Simulation summary

isolated neutral H–Rb diatomic system, pair energy minus the sum of the isolated-atom energies, lowest state found
functional: scalar-relativistic PBE0
remark: not checked against measurements
interaction energy (2 Å apart): -1.393 eV

electron-induced dipolar dissociation of gaseous BiI2 into I⁻ and BiI⁺
functional: ωB97M-V//ωB97X-D3(BJ)
remark: not checked against measurements
thermochemical threshold energy at 0 K: 6.53 eV

gaseous Al(vinyl), name: vinylaluminium
functional: ωB97X-D3(BJ)
Al-C distance (center to ligand): 1.979 Å

In-Ga-Zn oxide (amorphous, 1:1:2 metal atomic ratio), O atom (neighbours Ga at 1.86 Å (which has 4 O), In at 2.08 Å (5 O), In at 2.09 Å (5 O)), melt-quench model no. 3, without defects, 1 eV smearing, energy calibration from the experimental ZnO peak position
functional: r2SCAN with half a core hole
remark: not checked against measurements; a learned potential made the glass
peak cross-section of the O K-edge absorption (1st of 3 peaks): 1.09 Mb
peak cross-section of the O K-edge absorption (2nd of 3 peaks): 1.04 Mb
peak cross-section of the O K-edge absorption (3rd of 3 peaks): 1.14 Mb